Computed values

low-density amorphous InGaZnO4 (5.24 g/cm³), O atom (neighbours Ga at 1.98 Å (which has 5 O), In at 2.19 Å (4 O), In at 2.21 Å (5 O), In at 2.23 Å (5 O); 2.47 Å from the defect) at an O vacancy holding two H (charge 0; as two H on metals; the missing O was bonded to 2 In and 1 Ga; nearest metals Ga at 1.8 Å, In at 2.3 Å, In at 2.4 Å, Ga at 3.2 Å and Ga at 3.4 Å) / LAK on r2SCAN geometries (remark: such values missed their lab check; a learned potential made the glass) / quadrupole coupling C_Q of ¹⁷O: 1.10 MHz / field-gradient asymmetry η: 0.82
Si(OEt)4 adsorbed on amorphous SiO2 with 4.1 Si-CH3 per nm², coverage 0.69 per nm², intact / RPBE-D3//r2SCAN+rVV10 (remark: not checked against measurements; one small patch, and a learned potential made the glass) / adsorption energy (negative if bound): -0.81 eV